Calculated properties

We ran a mean-field microkinetic model on rev-vdW-DF2 (worse than guessing on published processes) on MoOCl4-then-NH3 thermal ALD of Mo2N on Mo/N-terminated β-Mo2N (001) (doses: 10 Pa for 2 s then 100 Pa for 10 s, with 5 s purges) (remark: this model missed its lab check; the model lacks some of a nitride's states, so a lack of growth may be false; saturation is unsure, as dense layers rebuild the surface; no growth of Mo2N, with solid MoCl2 favoured; that may be false, as this functional puts deposition too far uphill) and found that its net Mo GPC at 100 °C is 0.00 atoms/nm² and its net N GPC at 100 °C is 0.00 atoms/nm².
When the solute Pb on the (110) surface of molybdenum [Im-3m] (one terrace-adsorbed Pb atom per 8.1 Å of ledge, on an unreconstructed vicinal (5 4 -1) face with ledges along [1-11] and terraces 11.5 Å across) is calculated with PBEsol (remark: converged only to about 0.04 eV), the work function minus that of the bare surface is -0.09 eV.
When extra H atom at an interstitial site near the amorphous La2O3/amorphous SiO2 interface (d = 5.3 Å from interface 2 into a-La2O3, bonding: 1 O (q = +1), 3 La (q = -1), E_F = VBM of a-La2O3, reference: molecular H2) is calculated with HISS (remark: one site in one model; the H stays a proton, with its electrons on the stack's own atoms; not converged with the cell's size; not checked against measurements), the E^f (q = 0) is 0.83 eV.
We ran r2SCAN ΔSCF on Cd on Hf's site in monoclinic HfO2 [P21/c] (charge 0, atom: O with 1 O at 1.49 Å and 3 Hf at 2.21 to 2.27 Å, 4.5 Å from the defect) (remark: such values missed their lab check; less sure, as charge may have moved towards the hole) and found that its ΔE_B(O 1s) relative to the same site in the perfect lattice is 2.99 eV, its O 1s core-level binding energy shift relative to the average over O sites in the perfect crystal is 2.74 eV and its final-state relaxation contribution to the O 1s BE shift from the perfect-lattice value at the same site is -0.04 eV.
When a metal with a share of the trapped electrons at an O vacancy (charge 0) in amorphous InGaZnO_x (In/Ga/Zn molar ratio 5/1/6) is calculated with HSE06 ΔSCF on r2SCAN geometries (remark: not checked against measurements; a learned potential made the glass; some sites may ionize in a larger cell; some sites include a lasting rearrangement of the glass), the minimum Zn 2p core-level binding-energy shift over 9 Zn sites (relative to the Zn mean in the defect-free film) is -0.31 eV, the Zn 2p chemical shift with respect to the average Zn 2p binding energy in the defect-free film, highest of 9 sites where that atom is zinc is 0.54 eV and the Zn 2p binding energy shift scatter (1σ, 9 sites where the selected atom is Zn) is 0.29 eV.
When an N atom (bonded to 2 C and Zr) of intact adsorbed ZrCp(NMe2)3 on adsorbate-free Si(100) with buckled Si-Si dimers in a p(2×2) arrangement (areal coverage of 0.85 per square nanometer) is calculated with PBEsol ΔSCF on r2SCAN+rVV10 geometries (remark: not checked against measurements; partly dissociated, with a bond stretched by over 18%), the N 1s chemical shift relative to N bonded to 2 C and Zr in gaseous cyclopentadienyltris(dimethylamido)zirconium, averaged over 3 such atoms is 0.33 eV.
We ran rev-vdW-DF2 on NH3 on Ir(111) with 6.8 preadsorbed CN per nm² (lateral cell area: 1.03 nm²) (remark: the search may have missed a lower arrangement of the layer) and found that its shortest N–Ir bond length between adsorbate and surface is 2.12 Å and its longest N-H bond length in the adsorbate is 1.04 Å.
When an ABC thermal ALD cycle for Ru on Ru(10-15) (A = Ru(dmbd)(CO)3, B = O3, C = H2) (doses: 10 Pa for 2 s then 100 Pa for 10 s then 100 Pa for 10 s, with 5 s purges, dmbd: 2,3-dimethylbutadiene) is calculated with a mean-field microkinetic model on RPBE//rev-vdW-DF2 (worse than guessing on published processes) (remark: this model missed its lab check; every site acts as a step edge in the model; the precursor already loosens a ligand as it lands; the model has no sink for the precursor's carbon, so any that stays limits growth; etching; that may be false, as this functional puts deposition too far uphill; the outcome rests on a by-product's vapour pressure, which is very unsure; etching may be this functional's error), the net Ru GPC at 400 °C is -22000 atoms/nm².
When a divacancy (V2) (V_{C}–V_{C}) in diamond (carbon) (charge -1, spin 1/2, about Cs symmetry, nucleus: C with 3 C at 1.49 to 1.51 Å, 3.04 Å from the atom with the most spin, mean of 2 alike) is calculated with r2SCAN on HSE06 geometries (remark: may be spin-contaminated), the integrated spin magnetization in the atom's Voronoi volume is -0.516 electrons.
When an O atom (bonded to 1 In and 3 Zn; 3.55 Å from the defect) at interstitial H (charge -1; as H on metal; nearest metals Zn at 1.7 Å, In at 1.9 Å, In at 2.8 Å, Zn at 2.8 Å and Zn at 2.9 Å) in amorphous In-Zn oxide (In:Zn = 1:5) is calculated with r2SCAN (remark: such values missed their lab check; a learned potential made the glass; usually not the lowest form at this charge), the C_Q (e²qQ/h) of ¹⁷O is 1.03 MHz and the asymmetry parameter η of the electric field gradient tensor is 0.27.
When F on O's site next to Zr on Al's site in α-Al2O3 [R-3c] (charge -1, spin 1/2, about C1 symmetry) is calculated with r2SCAN on HSE06 geometries, the integrated spin density summed over all Al sites is 0.15 electrons, the integrated spin density summed over all F sites is 0.07 electrons, the integrated spin density summed over all O sites is 0.21 electrons and the integrated spin density summed over all Zr sites is 0.57 electrons.
When a shorted capacitor of polar (Pca21) Hf0.5Zr0.5O2 (111) between Ir(111) electrodes (6 cation planes thick, ordered alloy, fcc Ir strained to fit the film, abrupt single-domain model, polarization counted from cubic fluorite, with 1/2 F added for each outermost cation at its top interface, polarized away from the top interface) is calculated with r2SCAN+rVV10 (remark: not checked against measurements), the out-of-plane electric field in the film (negative when opposite to the polarization) is -0.2 MV/cm.
When a (001)-oriented ferroelectric PbZr0.5Ti0.5O3 film (P4mm) sandwiched between short-circuited rhodium-terminated RhAl(001) electrodes (16 cation planes thick, ending in (Zr,Ti)O2 below and PbO above, ordered alloy, CsCl-type RhAl strained to fit the film, abrupt single-domain model, at the bottom electrode) is calculated with RPBE on r2SCAN+rVV10 geometries (remark: the same calculation in r2SCAN+rVV10 missed its lab check; the electrode is strained by up to 5.2%; a band edge is near the Fermi level in r2SCAN+rVV10, so carriers may spill into the film; includes any change in the interface's bonding), the change in electron Schottky barrier height on polarization reversal (P away from minus toward the electrode) is 1.44 eV.
We ran HSE06 on the zirconium-zirconium pair (Zr_{Al}–Zr_{Al}) in 2H-aluminum nitride (most favourable atomic arrangement for each defect charge) (remark: the spin is unsure; not checked against measurements) and found that its relaxation volume in charge state 0 is 17.8 Å^3, its formation energy sensitivity to equibiaxial tensile strain in the (001) plane for the defect with charge 0, ∂E_form/∂ε is -546 meV/%, its strain derivative of the defect formation energy for uniaxial stress along [100] (tensile strain positive), charge state 0, minimum over defect orientations is -197 meV/% and its maximum ∂E_form/∂ε over orientations, uniaxial tension along [100] with lateral relaxation, charge state 0 is -192 meV/%.
We ran a mean-field microkinetic model on rev-vdW-DF2 (worse than guessing on published processes) on thermal ALD of TiSi2 on Si-terminated C49-TiSi2(021) (axes a < c < b) using Ti(CH3)Cl3, SiCl4 and H2 dosed in that order (doses: 10 Pa for 2 s then 100 Pa for 10 s then 100 Pa for 10 s, with 5 s purges) (remark: this model missed its lab check; the model has no sink for the precursor's carbon, so any that stays limits growth; no growth of TiSi2, with solid C favoured; that may be false, as this functional puts deposition too far uphill) and found that its net Si GPC at 100 °C is 0.00 atoms/nm², its net Ti GPC at 100 °C is 0.00 atoms/nm², its net Si GPC at 200 °C is 0.00 atoms/nm², its net Ti GPC at 200 °C is 0.00 atoms/nm², its net Si GPC at 300 °C is 0.00 atoms/nm² and its net Ti GPC at 300 °C is 0.00 atoms/nm².
When manganese on the titanium site (Mn_{Ti}) in tetragonal strontium titanate [I4/mcm] (net spin moment: 3 μB for charge 0, 4 μB for charge -1) is calculated with HSE06 + one-dimensional multiphonon theory (remark: the carrier changes its orbital on the way; depends on the cell's size; may include a distortion of the host itself; other routes probably dominate; such values missed their lab check badly, and real capture can be far faster), the hole capture cross section by direct multiphonon emission at 300 K for the defect in charge state -1 is 1.1e-17 cm², the hole capture cross section by direct multiphonon emission at 150 K for the defect in charge state -1 is 9.1e-18 cm², the hole capture cross section by direct multiphonon emission at 450 K for the defect in charge state -1 is 1.8e-17 cm², the direct multiphonon hole capture coefficient at 300 K for the defect in charge state -1 is 7.5e-11 cm³/s and the E_a(σ_p) near 300 K, q = -1 before capture is 0.02 eV.
When an H atom (of a hydroxyl; nearest O at 0.970 and 2.18 Å; its O has Ga at 1.96 Å (which has 4 O), Ga at 2.23 Å (5 O), In at 2.38 Å (6 O)) at an O vacancy holding two H (charge +2; as one H on metal and a hydroxyl; the missing O was bonded to 3 Ga; nearest metals Ga at 1.8 Å, Ga at 2.3 Å, Ga at 2.7 Å, Ga at 3.0 Å and Ga at 3.0 Å) in amorphous In-Ga mixed oxide with a molar In-to-Ga ratio of 1:2 is calculated with LAK on r2SCAN geometries (remark: such values missed their lab check, which had only other elements; a learned potential made the glass), the ²H quadrupole coupling constant C_Q is 0.283 MHz and the asymmetry parameter η of the electric field gradient tensor is 0.05.
We ran DD-r2SCAN on tungsten on the germanium site (W_{Ge}) in rutile germanium dioxide [P4_2/mnm] (net spin moment: 1 μB for charge +1, 2 μB for charge 0) and found that its total mass-weighted distortion ΔQ (+1/0) is 0.87 amu^½ Å and its max. atomic displacement, +1/0 is 0.05 Å.
We ran ωB97M-V/SMD//B3LYP-D4 on the first intermediate in the aqueous oxidation of the Si-Si bond of Si(OH)3-SiH(SiH3)2 (a cluster model of silicon) by H2O2 (3 further explicit waters, etchant at 1 mol/L, multistep oxidation; at this point: adduct) and found that its Wiberg index of the scissile Si–Si bond to the leaving group is 0.84, its intrinsic atomic orbital (IAO) charge on the Si center is 1.54 e and its IAO partial charge of the leaving silicon atom is -0.09 e.
When a sodium interstitial (Na_{i}) in beta-silicon nitride (+1 charge state, 1 × 10²⁰ defects per cm³, at 300 K within the relaxation time approximation, excluding scattering by free carriers) is calculated with r2SCAN + T-matrix and Boltzmann transport (remark: this method missed its lab check on dopants that give free carriers; the defect's scattering is probably a little low; this method makes the pure crystal's conductivity far too high; rough, as an atom is too loosely held to be harmonic), the phonon frequency at 50% thermal conductivity accumulation is 4.5 THz and the cutoff phonon mean free path for 50% accumulation of κ_lat is 250 nm.
We ran HSE06 on the nitrogen-hafnium pair (N_{O}–Hf_{Si}) in alpha-quartz silica (q = +1, S = 1, approximate C1 symmetry) (remark: such values missed their lab check; not corrected for spin contamination) and found that its spin-spin contribution to the zero-field splitting D is 51490 MHz and its spin-spin ZFS parameter abs(E_SS) is 153 MHz.
When solid Fe(C9H14P)(C5H5) (C9H14P has SMILES CC(C)(C)[PH+]=C1C=CC=C1) (molecular solid, SG P212121, 4 f.u./primitive cell) is calculated with r2SCAN+rVV10//rev-vdW-DF2 (remark: the same calculation in rev-vdW-DF2 missed its lab check on differences between like compounds; melting and decomposition are ignored), the log₁₀(P_sat/Pa) at 25 °C is -1.8, the log₁₀(P_sat/Pa) at 50 °C is -0.3, the log₁₀(P_sat/Pa) at 100 °C is 2.0, the log₁₀(P_sat/Pa) at 150 °C is 3.7 and the temperature giving 1 Torr saturation vapor pressure over the solid is 377 K.
We ran PBEsol on Au solute occupying a host-atom site in the Σ5 (310)/[001] symmetric tilt GB of fcc Cu (Au boundary coverage Γ = 1/(0.20 nm²), extension normal to the boundary at 0 K with the in-plane lattice clamped, bicrystal with 40 sites, least width 3.6 Å and 12 Å between adjacent boundaries) (remark: not checked against measurements; usually a few % past an instability) and found that its ideal tensile strength (ITS, max. normal stress) is 18.7 GPa.
When an H atom (neighbours Zn at 1.55 Å (which has 2 O), Zn at 1.81 Å (4 O); nearest O at 2.56 and 2.56 Å) at an O vacancy holding two H (charge 0; as two H on metals; the missing O was bonded to 3 In and 1 Ga; nearest metals Ga at 1.9 Å, In at 2.3 Å, In at 2.4 Å, In at 2.8 Å and Zn at 3.3 Å) in InGaZnO4 in a low-density amorphous state at 5.53 g/cm³ is calculated with LAK on r2SCAN geometries (remark: such values missed their lab check, which had only other elements; a learned potential made the glass; includes a lasting rearrangement of the glass), the ²H quadrupole coupling constant C_Q is 0.078 MHz and the asymmetry parameter η of the electric field gradient tensor is 0.27.